Computed values

scheelite YLiF4 by Boltzmann equation in r²SCAN -> fraction of the phonon thermal conductivity carried by interband tunneling at 300 K (r2SCAN BTE) 8.63 %, anisotropy factor κ_lat(max)/κ_lat(min) at T = 300 K from the BTE with the r2SCAN meta-GGA 1.31, lattice thermal conductivity along the least conductive direction at 300 K (BTE, r2SCAN) 5.18 W m⁻¹ K⁻¹, mean relative phonon linewidth at 300 K (BTE, r2SCAN) 2.08 %, average κ_L at 300 K (BTE, r2SCAN) 5.72 W m⁻¹ K⁻¹, direction-averaged κ_L (r2SCAN, 300 K, 20 nm grains) 2.78 W m⁻¹ K⁻¹; vs experimental value: thermal conductivity = 6 W/(m K) (scheelite, 300 K)